{"formula": "amorphous SiO2 with 4.1 OH per nm²", "case": "reaction O-H* + Zr(NMe2)4 → O-Zr(NMe2)3* + HNMe2 (first ligand exchange), 1.45 nm² cell", "xc": "r²SCAN+rVV10", "remark": "this method missed its lab check on barriers; a higher saddle may lie on the way; a lower path may exist; one patch of a glass that a learned potential made; other bonds change too; the saddle covers only a later part of the step; the saddle covers only part of the step", "reverse barrier (from the adsorbed products) [eV]": 0.17}
{"formula": "bare β-Si3N4(0001)", "case": "reaction SiH2(NEt2)2 → SiH2(NEt2)* + NEt2* (dissociative adsorption), 1.50 nm² cell", "xc": "HSE06-D3(BJ)//r²SCAN+rVV10", "remark": "r2SCAN+rVV10 missed its lab check on barriers; other bonds change too", "reverse barrier [eV]": 4.68}
{"formula": "clean p(2×2)-reconstructed Si(100) surface with buckled dimers", "case": "etch step COF2(g) → COF (on 2 Si) + F (on 1 Si) (COF2 breaking its C-F bond), 1.18 nm² cell", "xc": "HSE06-D3(BJ)//r²SCAN+rVV10", "remark": "not checked against measurements; the path starts from an adduct; the saddle covers only a later part of the step; the saddle covers only part of the step", "reverse barrier [eV]": 2.00}
{"formula": "m-HfO2(-111), clean surface", "case": "etch step *HfBr + HBr(g) → *HfBr-Br + H (on 1 O), where Br is shared with Hf (HBr splitting its H-Br bond; once the site has reacted with 1 HBr), 1.31 nm² cell", "xc": "ωB97M-V//r²SCAN+rVV10", "remark": "not checked against measurements; the product isn't quite the equation's; the saddle may be that of another motion", "reverse barrier (from an intermediate) [eV]": 0.68}